First-principles data

We ran transition-state theory on optB88-vdW//r2SCAN+rVV10 on the reaction [C6H6N]* + MoOCl4 → Cl* + [C6H6N]MoOCl3* at a full inhibitor layer of aniline (bound by aniline → C6H6N* + ½ H2; 2.6 per nm²) on bare Mo(110) (1.54 nm² cell, gas at 10 Pa) (remark: not checked against measurements; each molecule is taken to wait as the bound ion; the adsorbed precursor is ionized, so this holds only at about one per cell; the product can fall back, so it assumes a further step that takes 1 s; with estimated vibrations) and found that its base-10 logarithm of the per-site net rate in s⁻¹ at 250 °C, assuming no competing reactions is -8.3, its base-10 logarithm of the per-site net rate in s⁻¹ at 400 °C, assuming no competing reactions is -6.6 and its base-10 logarithm of the per-site net rate in s⁻¹ at 550 °C, assuming no competing reactions is -5.6.
We ran transition-state theory on r2SCAN+rVV10 on the reaction Ru(tmm)(CO)3 → Ru(tmm)(CO)2* + CO (Ru(tmm)(CO)3 = tricarbonyl(trimethylenemethane)ruthenium) at a full inhibitor layer of butanethiol (bound by BuSH + OH* → C4H9S* + H2O; 5.2 per nm²), less one molecule per cell, on amorphous InGaZnO4 surface bearing 6.9 OH groups per nm² (1.16 nm² supercell, gas pressure 10 Pa) (remark: not checked against measurements; a higher saddle may lie on the way; no saddle was found; one patch of a glass that a learned potential made; the products lie above the transition state; the slab has a lower form; with estimated vibrations) and found that its base-10 logarithm of the per-site net rate in s⁻¹ at 150 °C, assuming no competing reactions is -30.1, its base-10 logarithm of the per-site net rate in s⁻¹ at 250 °C, assuming no competing reactions is -24.4 and its base-10 logarithm of the per-site net rate in s⁻¹ at 350 °C, assuming no competing reactions is -20.5.